DFT results

When a neutral missing C atom (next to 3 Ga and 1 Nb) in NbGaC2 in #186 (32-atom supercell, elemental reference states) is calculated with SevenNet-l3i5 (machine-learned potential), the formation energy is -1.50 eV.
When the (100) face of GaRu2P in #4 (slab thickness = 9.4 Å) is calculated with PET-OMat-S (machine-learned potential), the γ_surf is 1.84 J/m^2.